Relaxed structures from a DFT study of Nb on Si's site at the C core of the basal 90° Shockley partial in SiC (P63mc)

They can include metastable forms and reference structures, such as a clean host or a free molecule. Learned potentials proposed many of the starting structures, and made any amorphous part.

The defect in the dipole's cell (C448NbSi447, net moment 1 μB), relaxed in r2SCAN:
896
Lattice="19.5304 -20.1947 -1.4829 17.7455 20.1947 1.5496 0 0 12.3107" pbc="T T T"
C 7.024 -2.964 -0.087
Si 5.316 -2.269 -0.078
C 19.102 -17.971 -0.023
Si 20.9 -17.347 -0.018
C 20.984 -15.452 0.002
C 15.689 -15.425 -0.009
Si 17.463 -14.802 -0.001
Si 22.777 -14.826 0.011
C 17.5 -12.908 0.018
C 22.816 -12.92 0.031
Si 15.737 -12.276 0.016
Si 21.042 -12.286 0.028
C 10.429 -10.415 0.022
C 15.737 -10.397 0.031
C 21.053 -10.391 0.043
Si 13.964 -9.779 0.03
Si 19.273 -9.76 0.041
C 8.649 -7.95 0.006
C 13.943 -7.901 0.045
Si 10.421 -7.354 0.034
C 31.811 -5.316 0.03
Si 6.942 -4.85 -0.037
Si 28.179 -4.574 0.037
C 33.733 -2.811 0
C 28.168 -2.6 0.003
Si 31.965 -2.149 -0.018
Si 26.39 -12.309 0.051
C 26.4 -10.392 0.055
Si 24.619 -9.745 0.053
C 19.251 -7.864 0.056
C 24.616 -7.829 0.065
C 29.973 -7.822 0.053
Si 15.698 -7.259 0.054
Si 21.023 -7.23 0.064
Si 26.399 -7.175 0.067
C 10.413 -5.505 0.052
C 15.647 -5.376 0.074
C 20.969 -5.339 0.083
C 26.383 -5.255 0.08
Si 12.14 -4.812 0.064
Si 17.394 -4.728 0.081
Si 22.738 -4.692 0.092
C 12.081 -2.929 0.094
C 17.282 -2.836 0.102
C 22.622 -2.799 0.121
Si 10.315 -2.363 0.083
Si 15.486 -2.22 0.106
Si 20.795 -2.187 0.112
Si 26.225 -2.075 0.131
C 15.264 -0.334 0.13
C 20.579 -0.304 0.13
Si 18.773 0.322 0.116
C 10.021 -0.517 0.161
Si 13.436 0.276 0.157
Si 24.048 0.369 0.191
C 25.841 -0.22 0.299
C 29.62 -0.194 1.305
C 2.899 -0.321 1.444
Si 4.725 0.276 1.41
Si 31.409 0.386 1.429
Si 18.244 -17.334 1.518
C 23.655 -15.469 1.549
C 18.328 -15.442 1.536
Si 14.833 -14.777 1.532
Si 20.11 -14.812 1.544
Si 7.769 -7.345 1.539
C 7.779 -5.483 1.525
C 4.428 -2.89 1.475
C 30.997 -2.758 1.534
Si 7.828 -2.435 1.513
Si 2.704 -2.218 1.47
Si 34.666 -2.186 1.533
Si 29.207 -2.05 1.502
C 7.83 -0.612 1.46
C 34.875 -0.292 1.497
Si 36.678 0.332 1.513
C 4.939 2.179 1.459
C 31.586 2.275 1.502
Si 6.773 2.795 1.489
Si 33.359 2.882 1.518
Si 28.166 3.021 1.526
C 6.817 4.698 1.517
C 28.179 4.869 1.541
Si 29.949 5.451 1.541
Si 10.431 10.442 1.545
C 15.799 12.31 1.533
C 21.101 12.283 1.539
Si 17.583 12.93 1.532
Si 22.874 12.887 1.54
Si 12.242 12.976 1.53
C 17.642 14.823 1.513
C 22.912 14.767 1.519
Si 19.433 15.449 1.51
Si 14.097 15.485 1.508
C 19.551 17.346 1.484
Si 17.807 17.994 1.482
C 14.857 -12.894 1.552
C 20.152 -12.913 1.562
C 25.487 -12.935 1.586
Si 13.092 -12.272 1.551
Si 18.383 -12.283 1.56
Si 23.711 -12.29 1.576
C 13.088 -10.406 1.565
C 18.389 -10.394 1.576
C 23.725 -10.386 1.588
Si 11.314 -9.805 1.563
Si 16.614 -9.765 1.574
Si 21.942 -9.753 1.585
Si 27.292 -9.743 1.597
C 11.302 -7.943 1.571
C 16.59 -7.876 1.59
C 21.928 -7.85 1.6
C 27.296 -7.816 1.603
Si 13.054 -7.294 1.584
Si 18.353 -7.243 1.597
Si 23.707 -7.208 1.607
Si 29.079 -7.168 1.591
C 13.017 -5.42 1.604
C 18.297 -5.355 1.616
C 23.666 -5.309 1.625
C 29.092 -5.234 1.578
Si 9.541 -4.89 1.582
Si 14.751 -4.75 1.614
Si 20.055 -4.713 1.625
Si 30.923 -4.659 1.566
Si 25.446 -4.644 1.63
C 9.546 -3.035 1.621
C 14.645 -2.857 1.639
C 19.936 -2.821 1.647
Si 12.855 -2.257 1.646
Si 18.128 -2.201 1.643
C 10.498 2.099 1.626
C 15.94 2.202 1.633
C 21.251 2.229 1.638
C 26.431 2.39 1.637
Si 12.303 2.767 1.629
Si 17.703 2.837 1.628
Si 22.988 2.876 1.641
C 12.239 4.674 1.594
C 17.617 4.726 1.604
C 22.923 4.76 1.608
Si 8.631 5.297 1.561
Si 14.024 5.332 1.596
Si 19.381 5.364 1.603
Si 24.665 5.431 1.595
C 8.638 7.227 1.554
C 13.994 7.24 1.575
C 19.34 7.257 1.581
C 24.644 7.301 1.577
C 29.955 7.32 1.559
Si 12.208 7.869 1.568
Si 17.56 7.879 1.576
Si 22.87 7.894 1.579
Si 28.181 7.922 1.562
C 12.208 9.782 1.551
C 17.551 9.77 1.557
C 22.857 9.766 1.564
Si 15.777 10.408 1.551
Si 21.09 10.396 1.558
Si 26.398 10.381 1.566
C 25.352 -2.745 1.667
Si 23.488 -2.156 1.664
C 12.543 -0.378 1.71
C 17.923 -0.316 1.656
C 23.22 -0.279 1.716
Si 16.108 0.308 1.661
Si 21.421 0.338 1.674
Si 10.624 0.184 1.754
Si 26.624 0.545 1.881
Si 28.832 0.549 2.808
Si 7.278 0.244 2.941
C 6.972 -3.02 3.042
Si 5.297 -2.269 3.019
C 5.484 -0.364 2.983
C 32.235 -0.263 2.982
Si 2.05 0.319 2.988
Si 34.033 0.349 3.03
C 7.642 2.12 3.024
C 2.235 2.211 3.003
C 29.008 2.395 3.044
Si 4.049 2.826 3.004
Si 30.767 2.943 3.048
Si 16.776 15.464 3.048
C 16.891 17.362 3.025
C 19.1 -17.971 3.057
Si 20.897 -17.346 3.063
C 20.982 -15.451 3.081
C 15.689 -15.425 3.068
Si 17.463 -14.802 3.077
Si 22.774 -14.825 3.09
C 17.5 -12.908 3.095
C 22.815 -12.919 3.11
Si 15.737 -12.276 3.094
Si 21.041 -12.286 3.106
Si 26.389 -12.308 3.13
C 10.429 -10.416 3.098
C 15.737 -10.397 3.109
C 21.052 -10.39 3.12
C 26.4 -10.392 3.134
Si 13.963 -9.778 3.106
Si 19.273 -9.76 3.118
Si 24.619 -9.745 3.13
C 8.648 -7.95 3.082
C 13.942 -7.899 3.12
C 19.252 -7.864 3.134
C 24.616 -7.829 3.143
C 29.973 -7.823 3.131
Si 10.418 -7.348 3.105
Si 15.697 -7.258 3.129
Si 21.023 -7.23 3.141
Si 26.399 -7.175 3.145
C 10.406 -5.494 3.121
C 15.645 -5.374 3.149
C 31.811 -5.316 3.108
Si 6.92 -4.875 3.065
Si 12.134 -4.81 3.144
Si 28.179 -4.574 3.115
C 33.733 -2.811 3.078
C 28.169 -2.6 3.08
Si 31.965 -2.149 3.06
C 34.204 2.239 3.056
Si 9.529 2.684 3.135
C 9.522 4.624 3.115
C 14.937 4.709 3.139
C 20.278 4.737 3.146
C 25.547 4.832 3.135
C 30.813 4.816 3.075
Si 5.925 5.347 3.053
Si 11.319 5.295 3.125
Si 16.711 5.352 3.138
Si 22.032 5.381 3.142
Si 27.301 5.466 3.091
C 11.31 7.221 3.106
C 16.672 7.251 3.118
C 21.997 7.266 3.121
C 27.296 7.327 3.099
Si 9.532 7.87 3.095
Si 14.886 7.873 3.111
Si 20.221 7.882 3.117
Si 25.521 7.912 3.112
C 9.538 9.792 3.084
C 14.883 9.772 3.093
C 20.207 9.765 3.099
C 25.512 9.773 3.105
Si 13.106 10.419 3.087
Si 18.438 10.402 3.093
Si 23.739 10.386 3.1
C 13.126 12.33 3.072
C 18.456 12.297 3.074
C 23.741 12.26 3.083
Si 14.919 12.945 3.069
Si 20.232 12.915 3.074
C 14.974 14.841 3.05
C 20.285 14.802 3.055
Si 22.066 15.413 3.055
C 20.97 -5.339 3.16
C 26.384 -5.255 3.158
Si 17.392 -4.727 3.157
Si 22.738 -4.692 3.169
C 12.068 -2.924 3.181
C 17.276 -2.834 3.177
C 22.622 -2.799 3.198
Si 10.299 -2.387 3.203
Si 15.477 -2.218 3.179
Si 20.795 -2.187 3.188
Si 26.226 -2.075 3.209
C 15.243 -0.333 3.2
C 20.579 -0.303 3.207
Si 13.401 0.274 3.23
Si 18.773 0.323 3.192
C 13.241 2.169 3.176
C 18.608 2.215 3.17
C 23.868 2.26 3.186
Si 15.018 2.815 3.166
Si 20.359 2.851 3.172
Si 25.571 2.97 3.173
Si 24.049 0.37 3.268
C 25.843 -0.22 3.376
C 9.837 -0.555 3.462
C 8.258 -0.554 4.235
C 29.62 -0.194 4.383
Si 7.871 -2.394 4.539
C 2.88 -0.32 4.537
Si 4.681 0.297 4.52
Si 31.409 0.386 4.507
C 4.916 2.19 4.548
C 17.99 19.89 4.539
Si 18.243 -17.333 4.597
C 23.653 -15.466 4.63
C 18.328 -15.441 4.614
Si 14.833 -14.777 4.61
Si 20.109 -14.812 4.623
C 14.857 -12.894 4.629
C 20.151 -12.913 4.641
Si 13.092 -12.272 4.628
Si 18.383 -12.283 4.638
C 13.088 -10.405 4.641
Si 11.313 -9.805 4.638
C 11.301 -7.942 4.644
Si 7.768 -7.357 4.62
C 7.779 -5.505 4.607
Si 30.923 -4.659 4.644
C 4.413 -2.887 4.56
C 30.997 -2.758 4.611
Si 2.692 -2.218 4.557
Si 34.664 -2.186 4.612
Si 29.207 -2.05 4.58
C 34.873 -0.292 4.577
Si 36.674 0.332 4.596
C 31.586 2.275 4.58
Si 6.754 2.792 4.56
Si 33.36 2.882 4.596
Si 28.166 3.021 4.604
C 6.811 4.693 4.593
C 28.179 4.869 4.619
Si 8.625 5.291 4.64
Si 29.949 5.451 4.618
C 8.636 7.223 4.633
C 29.955 7.32 4.637
Si 12.205 7.865 4.644
Si 28.18 7.921 4.639
C 12.207 9.779 4.628
C 17.551 9.77 4.635
C 22.857 9.765 4.641
Si 10.43 10.441 4.622
Si 15.777 10.407 4.629
Si 21.088 10.393 4.635
Si 26.398 10.381 4.642
C 15.799 12.309 4.611
C 21.096 12.277 4.617
Si 17.583 12.93 4.609
Si 22.867 12.878 4.62
Si 12.242 12.976 4.608
C 22.897 14.748 4.603
C 17.64 14.822 4.591
Si 19.43 15.448 4.59
Si 14.097 15.485 4.586
C 19.545 17.346 4.566
Si 17.802 17.994 4.562
C 25.487 -12.938 4.664
Si 23.711 -12.291 4.654
C 18.389 -10.394 4.653
C 23.725 -10.386 4.665
Si 16.614 -9.765 4.651
Si 21.942 -9.753 4.663
Si 27.292 -9.743 4.675
C 16.59 -7.876 4.666
C 21.929 -7.85 4.678
C 27.296 -7.816 4.68
Si 13.054 -7.297 4.658
Si 18.353 -7.243 4.674
Si 23.707 -7.208 4.684
Si 29.08 -7.168 4.669
C 13.019 -5.423 4.678
C 18.297 -5.355 4.692
C 23.666 -5.309 4.702
C 29.092 -5.234 4.656
Si 9.539 -4.914 4.666
Si 14.752 -4.752 4.69
Si 20.055 -4.713 4.701
Si 25.446 -4.644 4.707
C 9.549 -3.081 4.719
C 14.649 -2.859 4.715
C 19.936 -2.821 4.723
C 25.352 -2.745 4.744
Si 12.862 -2.26 4.727
Si 18.128 -2.201 4.716
Si 23.488 -2.156 4.742
C 17.921 -0.316 4.728
Si 16.105 0.308 4.729
Si 21.422 0.338 4.75
C 10.502 2.087 4.707
C 15.94 2.201 4.707
C 21.252 2.229 4.715
C 26.431 2.39 4.714
Si 12.301 2.768 4.704
Si 17.703 2.836 4.704
Si 22.989 2.876 4.718
C 12.236 4.672 4.671
C 17.617 4.725 4.681
C 22.923 4.76 4.685
Si 14.021 5.331 4.672
Si 19.381 5.364 4.68
Si 24.665 5.431 4.672
C 13.992 7.239 4.652
C 19.341 7.257 4.659
C 24.644 7.3 4.654
Si 17.56 7.878 4.654
Si 22.87 7.893 4.656
C 12.559 -0.379 4.798
C 23.221 -0.279 4.793
Si 10.679 0.186 4.908
Si 26.624 0.544 4.959
Si 7.474 0.214 5.853
Si 28.831 0.549 5.886
C 5.6 -0.36 5.997
C 19.099 -17.969 6.137
Si 20.897 -17.343 6.144
C 15.689 -15.425 6.146
Si 6.932 -4.858 6.13
C 7.003 -2.985 6.087
Si 5.323 -2.258 6.078
Si 31.964 -2.149 6.138
C 32.233 -0.263 6.061
Si 2.048 0.322 6.077
Si 34.031 0.349 6.11
C 7.676 2.112 6.071
C 2.231 2.214 6.087
C 34.204 2.239 6.134
C 29.008 2.395 6.121
Si 4.044 2.833 6.088
Si 30.767 2.943 6.126
Si 5.926 5.343 6.13
C 13.126 12.33 6.149
Si 14.919 12.944 6.146
C 14.973 14.841 6.128
C 20.281 14.802 6.134
Si 22.06 15.413 6.135
Si 16.775 15.464 6.127
C 16.889 17.362 6.106
C 20.982 -15.449 6.161
Si 17.462 -14.801 6.155
Si 22.774 -14.824 6.17
C 17.5 -12.908 6.173
C 22.814 -12.919 6.189
Si 15.737 -12.276 6.171
Si 21.041 -12.285 6.184
Si 26.39 -12.308 6.207
C 10.431 -10.417 6.175
C 15.737 -10.397 6.186
C 21.052 -10.39 6.198
C 26.4 -10.392 6.211
Si 13.964 -9.78 6.183
Si 19.272 -9.76 6.196
Si 24.619 -9.745 6.208
C 8.65 -7.957 6.162
C 13.943 -7.903 6.195
C 19.251 -7.864 6.211
C 24.616 -7.829 6.22
C 29.973 -7.822 6.208
Si 10.422 -7.359 6.184
Si 15.698 -7.26 6.206
Si 21.023 -7.23 6.219
Si 26.399 -7.175 6.223
C 10.414 -5.51 6.2
C 15.648 -5.377 6.224
C 20.97 -5.339 6.237
C 26.383 -5.254 6.236
C 31.811 -5.316 6.186
Si 12.142 -4.822 6.222
Si 17.395 -4.728 6.233
Si 22.738 -4.692 6.247
Si 28.179 -4.574 6.193
C 33.732 -2.811 6.156
C 28.169 -2.601 6.158
C 13.249 2.169 6.249
C 18.609 2.215 6.246
Si 9.545 2.692 6.21
Si 15.023 2.817 6.241
Si 20.36 2.851 6.248
C 9.528 4.628 6.193
C 14.938 4.71 6.215
C 20.278 4.737 6.223
C 25.547 4.831 6.212
C 30.813 4.816 6.152
Si 11.322 5.298 6.202
Si 16.712 5.353 6.215
Si 22.032 5.381 6.22
Si 27.301 5.466 6.168
C 11.311 7.222 6.184
C 16.673 7.252 6.195
C 21.997 7.266 6.198
C 27.296 7.326 6.176
Si 9.532 7.869 6.171
Si 14.886 7.873 6.188
Si 20.221 7.882 6.195
Si 25.521 7.911 6.189
C 9.538 9.792 6.162
C 14.883 9.772 6.17
C 20.207 9.765 6.177
C 25.512 9.772 6.182
Si 13.106 10.418 6.164
Si 18.438 10.402 6.171
Si 23.738 10.382 6.178
C 18.455 12.297 6.152
C 23.739 12.254 6.162
Si 20.231 12.914 6.152
C 12.088 -2.938 6.26
C 17.283 -2.836 6.252
C 22.623 -2.799 6.275
Si 10.324 -2.411 6.282
Si 15.488 -2.22 6.253
Si 20.796 -2.187 6.265
Si 26.225 -2.075 6.286
C 15.262 -0.334 6.274
C 20.58 -0.304 6.282
Si 13.434 0.275 6.306
Si 18.776 0.322 6.265
Si 24.048 0.369 6.346
C 23.868 2.26 6.264
Si 25.571 2.97 6.251
C 25.842 -0.22 6.454
C 9.902 -0.576 6.558
C 8.326 -0.56 7.241
C 29.619 -0.194 7.461
C 4.433 -2.878 7.627
Si 7.899 -2.392 7.598
Si 2.708 -2.216 7.628
C 2.929 -0.319 7.599
Si 4.762 0.291 7.565
Si 31.408 0.386 7.585
C 4.937 2.184 7.616
Si 6.775 2.774 7.618
C 19.542 17.345 7.649
Si 17.8 17.994 7.644
C 17.989 19.891 7.624
Si 18.242 -17.332 7.675
C 23.659 -15.471 7.705
C 18.327 -15.44 7.692
Si 14.833 -14.777 7.688
Si 20.109 -14.811 7.701
C 14.858 -12.895 7.707
C 20.151 -12.912 7.719
C 25.489 -12.94 7.739
Si 13.093 -12.273 7.706
Si 18.383 -12.283 7.716
Si 23.712 -12.292 7.731
C 13.09 -10.407 7.719
C 18.389 -10.394 7.731
C 23.726 -10.387 7.743
Si 11.315 -9.809 7.716
Si 16.614 -9.765 7.729
Si 21.942 -9.753 7.741
C 11.305 -7.949 7.723
C 16.589 -7.876 7.744
Si 7.768 -7.357 7.694
Si 13.058 -7.304 7.736
Si 29.08 -7.168 7.746
C 7.782 -5.502 7.677
C 29.092 -5.234 7.734
Si 9.546 -4.927 7.741
Si 30.923 -4.659 7.722
C 30.996 -2.758 7.689
Si 34.664 -2.185 7.691
Si 29.207 -2.05 7.658
C 34.872 -0.291 7.656
Si 36.672 0.334 7.676
C 31.585 2.275 7.658
Si 33.359 2.882 7.674
Si 28.166 3.021 7.681
C 6.82 4.682 7.664
C 12.242 4.674 7.748
C 28.179 4.869 7.696
Si 8.629 5.293 7.715
Si 14.025 5.333 7.749
Si 24.665 5.43 7.75
Si 29.949 5.45 7.696
C 8.637 7.224 7.71
C 13.994 7.241 7.73
C 19.341 7.257 7.737
C 24.644 7.3 7.732
C 29.955 7.319 7.714
Si 12.207 7.867 7.721
Si 17.561 7.879 7.731
Si 22.87 7.892 7.734
Si 28.181 7.92 7.716
C 12.208 9.78 7.705
C 17.551 9.77 7.713
C 22.856 9.763 7.719
Si 10.431 10.442 7.699
Si 15.777 10.407 7.706
Si 21.089 10.394 7.713
Si 26.399 10.376 7.721
C 15.798 12.309 7.688
C 21.098 12.28 7.694
Si 17.582 12.93 7.688
Si 22.871 12.882 7.696
Si 12.242 12.976 7.685
C 17.639 14.822 7.67
C 22.905 14.758 7.678
Si 19.429 15.448 7.669
Si 14.097 15.485 7.664
Si 27.292 -9.743 7.752
C 21.928 -7.85 7.755
C 27.296 -7.816 7.758
Si 18.353 -7.243 7.752
Si 23.707 -7.208 7.762
C 13.028 -5.433 7.753
C 18.298 -5.356 7.77
C 23.666 -5.309 7.78
Si 14.76 -4.756 7.767
Si 20.056 -4.714 7.779
Si 25.445 -4.644 7.785
C 9.566 -3.098 7.792
C 14.668 -2.864 7.79
C 19.939 -2.822 7.8
C 25.352 -2.745 7.822
Si 12.889 -2.269 7.801
Si 18.132 -2.203 7.794
Si 23.488 -2.156 7.819
C 17.932 -0.317 7.803
Si 16.124 0.308 7.803
Si 21.42 0.338 7.828
C 10.521 2.078 7.781
C 15.946 2.202 7.782
C 21.25 2.229 7.793
C 26.431 2.39 7.792
Si 12.313 2.77 7.779
Si 17.706 2.837 7.781
Si 22.988 2.876 7.796
C 17.619 4.726 7.758
C 22.923 4.76 7.763
Si 19.382 5.365 7.757
C 12.611 -0.383 7.869
C 23.22 -0.279 7.87
Si 10.752 0.167 7.98
Si 26.623 0.544 8.037
Si 7.531 0.213 8.889
Si 28.831 0.549 8.964
C 7.014 -2.988 9.146
C 5.651 -0.364 9.071
C 32.233 -0.262 9.139
Si 2.071 0.321 9.14
C 7.699 2.111 9.148
C 19.102 -17.97 9.212
Si 20.901 -17.346 9.217
C 20.984 -15.451 9.236
C 15.689 -15.424 9.224
Si 17.462 -14.801 9.233
Si 22.777 -14.827 9.246
Si 15.737 -12.276 9.249
C 8.65 -7.955 9.238
Si 6.937 -4.862 9.2
C 33.731 -2.811 9.234
C 28.168 -2.6 9.236
Si 5.339 -2.259 9.151
Si 31.964 -2.149 9.216
Si 34.03 0.349 9.188
C 2.242 2.213 9.16
C 34.203 2.24 9.212
C 29.008 2.395 9.199
Si 4.059 2.824 9.162
Si 30.767 2.943 9.204
C 30.812 4.816 9.23
Si 5.93 5.34 9.202
Si 27.302 5.466 9.246
Si 9.534 7.872 9.248
C 9.538 9.793 9.239
C 14.883 9.774 9.248
Si 13.106 10.419 9.241
Si 18.438 10.402 9.249
C 13.126 12.33 9.227
C 18.457 12.298 9.23
C 23.74 12.254 9.238
Si 14.919 12.945 9.224
Si 20.233 12.916 9.229
C 14.973 14.841 9.207
C 20.287 14.805 9.211
Si 22.068 15.419 9.208
Si 16.774 15.464 9.205
C 16.888 17.362 9.185
C 17.5 -12.908 9.251
C 22.816 -12.921 9.265
Si 21.042 -12.286 9.261
Si 26.39 -12.309 9.284
C 10.431 -10.417 9.254
C 15.737 -10.397 9.264
C 21.053 -10.39 9.276
C 26.4 -10.392 9.288
Si 13.964 -9.78 9.262
Si 19.273 -9.76 9.274
Si 24.62 -9.745 9.286
C 13.943 -7.903 9.276
C 19.251 -7.864 9.289
C 24.616 -7.829 9.298
C 29.973 -7.822 9.286
Si 10.425 -7.364 9.262
Si 15.698 -7.261 9.285
Si 21.023 -7.23 9.296
Si 26.399 -7.175 9.3
C 10.423 -5.518 9.276
C 15.649 -5.378 9.304
C 20.969 -5.339 9.315
C 26.383 -5.255 9.313
C 31.811 -5.316 9.264
Si 12.156 -4.835 9.297
Si 17.397 -4.729 9.312
Si 22.738 -4.692 9.325
Si 28.179 -4.574 9.27
C 12.125 -2.961 9.329
C 17.288 -2.838 9.332
Si 10.374 -2.445 9.339
Si 15.497 -2.222 9.333
Si 20.795 -2.187 9.344
C 15.291 -0.335 9.346
Si 18.774 0.322 9.346
C 13.263 2.173 9.322
C 18.608 2.214 9.326
C 23.868 2.26 9.342
Si 9.568 2.701 9.278
Si 15.032 2.821 9.317
Si 20.359 2.85 9.327
Si 25.57 2.97 9.329
C 9.535 4.634 9.266
C 14.943 4.713 9.292
C 20.278 4.737 9.301
C 25.547 4.832 9.29
Si 11.328 5.303 9.278
Si 16.715 5.355 9.292
Si 22.032 5.381 9.298
C 11.314 7.226 9.262
C 16.674 7.253 9.272
C 21.997 7.266 9.276
C 27.296 7.326 9.254
Si 14.888 7.875 9.265
Si 20.221 7.882 9.273
Si 25.521 7.91 9.267
C 20.208 9.766 9.255
C 25.512 9.77 9.261
Si 23.738 10.382 9.255
C 22.622 -2.799 9.353
Si 26.225 -2.075 9.364
C 20.579 -0.304 9.362
Si 13.482 0.279 9.37
Si 24.047 0.369 9.424
C 25.841 -0.22 9.532
C 10.01 -0.622 9.567
C 8.527 -0.619 10.167
C 29.619 -0.194 10.539
Si 7.936 -2.415 10.642
Si 4.781 0.28 10.645
C 4.435 -2.886 10.694
Si 2.713 -2.217 10.7
Si 29.207 -2.05 10.736
C 2.933 -0.32 10.667
C 34.876 -0.291 10.73
Si 36.679 0.333 10.747
Si 31.408 0.386 10.663
C 4.954 2.18 10.695
C 31.585 2.275 10.735
Si 6.788 2.784 10.693
C 6.825 4.689 10.738
C 17.642 14.823 10.747
Si 19.432 15.45 10.745
Si 14.097 15.485 10.742
C 19.549 17.347 10.72
Si 17.806 17.995 10.717
C 18.003 19.891 10.693
Si 18.244 -17.333 10.751
C 23.66 -15.472 10.781
C 18.328 -15.441 10.769
Si 14.833 -14.777 10.766
Si 20.11 -14.812 10.777
C 14.858 -12.894 10.785
C 20.152 -12.913 10.796
C 25.49 -12.94 10.816
Si 13.092 -12.272 10.784
Si 18.383 -12.283 10.793
Si 23.713 -12.292 10.808
C 13.089 -10.406 10.798
C 18.389 -10.394 10.809
C 23.726 -10.387 10.82
Si 11.314 -9.807 10.796
Si 16.614 -9.765 10.807
Si 21.942 -9.753 10.818
Si 27.292 -9.743 10.83
C 11.303 -7.945 10.805
C 16.589 -7.876 10.823
C 21.928 -7.85 10.833
C 27.296 -7.816 10.836
Si 7.769 -7.354 10.771
Si 13.057 -7.301 10.819
Si 18.353 -7.243 10.83
Si 23.707 -7.208 10.84
Si 29.079 -7.168 10.824
C 7.785 -5.499 10.752
C 13.026 -5.43 10.84
C 18.297 -5.356 10.849
C 29.092 -5.234 10.811
Si 9.555 -4.931 10.816
Si 14.759 -4.756 10.847
Si 30.923 -4.659 10.799
C 9.59 -3.112 10.849
C 30.996 -2.758 10.767
Si 34.666 -2.185 10.767
C 10.538 2.097 10.842
Si 12.326 2.78 10.85
Si 33.358 2.882 10.752
Si 28.166 3.021 10.759
C 12.249 4.682 10.824
C 17.618 4.726 10.837
C 22.922 4.76 10.841
C 28.179 4.869 10.774
Si 8.636 5.3 10.79
Si 14.03 5.337 10.826
Si 19.382 5.364 10.836
Si 24.665 5.43 10.828
Si 29.949 5.451 10.774
C 8.639 7.228 10.786
C 13.997 7.244 10.807
C 19.341 7.257 10.815
C 24.644 7.3 10.81
C 29.955 7.32 10.792
Si 12.21 7.871 10.798
Si 17.561 7.879 10.809
Si 22.87 7.893 10.812
Si 28.181 7.92 10.795
C 12.208 9.783 10.782
C 17.551 9.771 10.791
C 22.857 9.764 10.797
Si 10.431 10.442 10.777
Si 15.777 10.408 10.784
Si 21.089 10.395 10.791
Si 26.399 10.377 10.798
C 15.799 12.31 10.766
C 21.1 12.281 10.772
Si 17.584 12.93 10.765
Si 22.872 12.883 10.772
Si 12.242 12.976 10.763
C 22.909 14.758 10.752
C 23.666 -5.309 10.858
Si 20.055 -4.714 10.858
Si 25.445 -4.644 10.863
C 14.67 -2.865 10.871
C 19.938 -2.821 10.88
C 25.352 -2.745 10.9
Si 12.892 -2.266 10.877
Si 18.13 -2.203 10.875
Si 23.488 -2.156 10.898
C 12.668 -0.376 10.913
C 17.927 -0.317 10.888
C 23.22 -0.279 10.949
Si 16.116 0.308 10.891
Si 21.42 0.338 10.907
C 15.942 2.202 10.865
C 21.25 2.229 10.872
C 26.431 2.39 10.87
Si 17.704 2.837 10.861
Si 22.988 2.876 10.874
Si 10.842 0.185 10.984
Si 26.623 0.545 11.114
Nb 7.763 0.183 12.019
Si 28.831 0.549 12.042
C 5.557 -0.41 12.177
C 32.234 -0.263 12.215
Si 2.068 0.317 12.213
C 2.243 2.211 12.234
Si 4.059 2.822 12.237
Si 34.032 0.349 12.263
C 7.737 2.24 12.263
C 34.204 2.239 12.289
C 29.008 2.395 12.277
Si 30.767 2.944 12.281
C 9.552 4.661 12.342
C 30.812 4.816 12.308
Si 5.931 5.34 12.282
Si 27.301 5.466 12.324
C 11.319 7.233 12.339
C 27.296 7.326 12.332
Si 9.535 7.872 12.327
Si 14.888 7.874 12.344
Si 25.521 7.912 12.345
C 9.538 9.793 12.317
C 14.883 9.774 12.326
C 20.208 9.766 12.333
C 25.512 9.772 12.339
Si 13.106 10.419 12.32
Si 18.438 10.402 12.327
Si 23.739 10.384 12.333
C 13.126 12.33 12.305
C 18.457 12.298 12.307
C 23.741 12.257 12.316
Si 14.919 12.945 12.302
Si 20.234 12.916 12.307
C 14.974 14.841 12.284
C 20.288 14.804 12.287
Si 22.069 15.417 12.281
Si 16.776 15.464 12.282
C 16.891 17.362 12.259
C 13.247 2.171 12.409
C 18.607 2.215 12.405
C 23.868 2.26 12.42
Si 9.6 2.745 12.357
Si 15.022 2.817 12.4
Si 20.359 2.851 12.405
Si 25.57 2.97 12.406
C 14.939 4.711 12.372
C 20.278 4.737 12.379
C 25.547 4.832 12.368
Si 11.338 5.316 12.356
Si 16.713 5.353 12.371
Si 22.032 5.381 12.376
C 16.673 7.252 12.351
C 21.997 7.267 12.354
Si 20.221 7.882 12.351
C 18.001 19.89 13.767
